Task: estimate the PBEsol+SOC result for the (10-10) surface of BaCrS3 in P63/mmc (5.7 Å film).
Answer: near-Fermi-level density of states (DOS, window half-width ≈ 0.2 eV) 0.653 states/eV per atom, highest spin magnetic moment among all atomic sites 1.844 Bohr magnetons and maximum on-site orbital magnetic moment (absolute value) 0.017 Bohr magnetons